Simulation summary

MgFeW2N4 [P21/m] by r2SCAN -> distance between the nearest tungsten and nitrogen atoms 2.10 angstrom, distance between the nearest iron and nitrogen atoms 2.16 angstrom, distance between the nearest magnesium and nitrogen atoms 2.18 angstrom
Zr$_2$Ta$_2$Rh [#139] by r2SCAN -> shortest Ta–Ta bond length 2.80 angstrom, distance between the nearest zirconium and rhodium atoms 2.86 angstrom
ScAg4Zn5 [P4/mmm] by r2SCAN -> distance between the nearest silver and zinc atoms 2.71 angstrom, distance between the nearest scandium and zinc atoms 2.90 angstrom
BaMg$_6$In$_2$ [#123] by r2SCAN -> distance between the nearest magnesium and indium atoms 2.92 angstrom, shortest Mg–Mg bond length 3.14 angstrom, distance between the nearest barium and indium atoms 3.74 angstrom
BaCuCmS$_3$ [#63] by r2SCAN -> distance between the nearest copper and sulfur atoms 2.33 angstrom, Cm–S nearest-neighbor distance 2.76 angstrom, distance between the nearest barium and sulfur atoms 3.15 angstrom
C24H22Cl2CoN6O2 [P-1] by r²SCAN+rVV10 -> distance between the nearest hydrogen and chlorine atoms 2.28 angstrom
PtZn2 [Cmcm] by r2SCAN -> shortest Zn–Zn bond length 2.64 angstrom, distance between the nearest platinum and zinc atoms 2.65 angstrom
La$_4$IrAsS$_2$ [#10] by r²SCAN+rVV10 -> distance between the nearest lanthanum and iridium atoms 2.82 angstrom, distance between the nearest lanthanum and sulfur atoms 2.96 angstrom, distance between the nearest lanthanum and arsenic atoms 2.99 angstrom